Simulation summary

a-SiO₂ slab with 4.1 surface OH per nm², HfCl4 adsorbed on a full inhibitor layer of (dimethylamino)trimethylsilane (bound by SiMe3(NMe2) + H* → SiC3H9* + C2H7N; 2.8 per nm²), less one molecule per cell,, 1.45 nm² supercell / transition-state theory on ωB97M-V//r2SCAN+rVV10 (remark: not checked against measurements; one patch of a glass that a learned potential made; the slab has a lower form; with estimated vibrations) / Arrhenius activation energy of molecular desorption at 250 °C 1.06 eV / log10 of the rate coefficient for molecular desorption in s⁻¹ at 150 °C 4.8 / log10 of the rate coefficient for molecular desorption in s⁻¹ at 250 °C 7.2 / log10 of the rate coefficient for molecular desorption in s⁻¹ at 350 °C 8.8
amorphous Al2O3 with 7.2 OH per nm², acetylacetone (enol) adsorbed, 1.11 nm² cell / transition-state theory on r2SCAN+rVV10 (remark: not checked against measurements; one patch of a glass that a learned potential made; the slab has a lower form) / Arrhenius activation energy of molecular desorption at 250 °C 1.32 eV / log10 A (s⁻¹), molecular desorption, 250 °C 18.9 / log10 of the rate coefficient for molecular desorption in s⁻¹ at 150 °C 3.1 / log10 of the rate coefficient for molecular desorption in s⁻¹ at 250 °C 6.1 / log10 of the rate coefficient for molecular desorption in s⁻¹ at 350 °C 8.2 / log10 of the rate coefficient for molecular desorption in s⁻¹ at 450 °C 9.6
TiN(100) (clean surface), bis(ethylbenzene)molybdenum adsorbed, 1.16 nm² supercell / transition-state theory on optB88-vdW//r2SCAN+rVV10 (remark: not checked against measurements; a structure isn't fully relaxed) / Arrhenius activation energy of molecular desorption at 250 °C 1.24 eV / log10 of the rate coefficient for molecular desorption in s⁻¹ at 150 °C 3.3 / log10 of the rate coefficient for molecular desorption in s⁻¹ at 250 °C 6.1 / log10 of the rate coefficient for molecular desorption in s⁻¹ at 350 °C 8.0 / log10 of the rate coefficient for molecular desorption in s⁻¹ at 450 °C 9.3
a-HfO₂ slab with 6.7 surface OH per nm², methoxytrimethylsilane adsorbed, 1.19 nm² supercell / transition-state theory on HSE06-D3(BJ)//r2SCAN+rVV10 (remark: not checked against measurements; one patch of a glass that a learned potential made) / Arrhenius activation energy of molecular desorption at 250 °C 1.28 eV / log10 of the rate coefficient for molecular desorption in s⁻¹ at 150 °C 3.6 / log10 of the rate coefficient for molecular desorption in s⁻¹ at 250 °C 6.5 / log10 of the rate coefficient for molecular desorption in s⁻¹ at 350 °C 8.4 / log10 of the rate coefficient for molecular desorption in s⁻¹ at 450 °C 9.8
amorphous MoO3 with 4.1 OH per nm² (a model of molybdenum's native oxide), HfCl4 adsorbed on a full inhibitor layer of acetic acid (bound by AcOH + OH* → C2H3O2* + H2O; 4.1 per nm²), 1.46 nm² cell / transition-state theory on rev-vdW-DF2//r2SCAN+rVV10 (remark: not checked against measurements; a structure isn't fully relaxed; one patch of a glass that a learned potential made; the reference layer relaxed to a lower form; with estimated vibrations) / Arrhenius activation energy of molecular desorption at 250 °C 1.01 eV / log10 of the rate coefficient for molecular desorption in s⁻¹ at 150 °C 5.7 / log10 of the rate coefficient for molecular desorption in s⁻¹ at 250 °C 8.1 / log10 of the rate coefficient for molecular desorption in s⁻¹ at 350 °C 9.6
bare W(110), dicarbonyl(cyclopentadienyl)(ethyl)ruthenium adsorbed, 1.13 nm² cell / transition-state theory on rev-vdW-DF2//r2SCAN+rVV10 (remark: this method missed its lab check on desorption) / Arrhenius activation energy of molecular desorption at 250 °C 3.94 eV / log10 of the rate coefficient for molecular desorption in s⁻¹ at 150 °C -26.0 / log10 of the rate coefficient for molecular desorption in s⁻¹ at 250 °C -17.0 / log10 of the rate coefficient for molecular desorption in s⁻¹ at 350 °C -10.9 / log10 of the rate coefficient for molecular desorption in s⁻¹ at 450 °C -6.6
amorphous Si₃N₄, surface groups: 4.3 NH₂/nm² + 4.3 NH/nm², MoO2Cl2 adsorbed on a full inhibitor layer of trichloro(propyl)silane (bound by Si(nPr)Cl3 + H* → SiC3H7Cl2* + HCl; 2.6 per nm²), less one molecule per cell,, 1.16 nm² supercell / transition-state theory on r2SCAN+rVV10 (remark: not checked against measurements; one patch of a glass that a learned potential made; the slab has a lower form; with estimated vibrations) / Arrhenius activation energy of molecular desorption at 400 °C 0.47 eV / log10 A (s⁻¹), molecular desorption, 400 °C 16.4 / log10 of the rate coefficient for molecular desorption in s⁻¹ at 250 °C 11.8 / log10 of the rate coefficient for molecular desorption in s⁻¹ at 400 °C 12.9
bare Ru(0001), MoO2Br2 adsorbed, 1.01 nm² cell / transition-state theory on optB88-vdW//r2SCAN+rVV10 (remark: not checked against measurements; the adsorbed molecule has a nearly broken bond) / Arrhenius activation energy of molecular desorption at 250 °C 3.47 eV / log10 of the rate coefficient for molecular desorption in s⁻¹ at 150 °C -23.2 / log10 of the rate coefficient for molecular desorption in s⁻¹ at 250 °C -15.3 / log10 of the rate coefficient for molecular desorption in s⁻¹ at 350 °C -10.0 / log10 of the rate coefficient for molecular desorption in s⁻¹ at 450 °C -6.1
pristine Mo(110), MoCl5 adsorbed on a full inhibitor layer of benzotriazole (bound by benzotriazole → C6H5N3*; 2.0 per nm²), 1.54 nm² supercell / transition-state theory on rev-vdW-DF2//r2SCAN+rVV10 (remark: not checked against measurements; the inhibitors move aside, over an unknown barrier; with estimated vibrations) / Arrhenius activation energy of molecular desorption at 400 °C 3.00 eV / log10 of the rate coefficient for molecular desorption in s⁻¹ at 250 °C -10.9 / log10 of the rate coefficient for molecular desorption in s⁻¹ at 400 °C -4.4 / log10 of the rate coefficient for molecular desorption in s⁻¹ at 550 °C -0.3
model native oxide of Cu: Cu₂O(100), bridging OH coverage 5.6 per nm², Mo(CO)6 adsorbed, 1.43 nm² supercell / transition-state theory on r2SCAN+rVV10 (remark: not checked against measurements) / Arrhenius activation energy of molecular desorption at 250 °C 0.44 eV / log10 A (s⁻¹), molecular desorption, 250 °C 16.7 / log10 of the rate coefficient for molecular desorption in s⁻¹ at 150 °C 11.4 / log10 of the rate coefficient for molecular desorption in s⁻¹ at 250 °C 12.5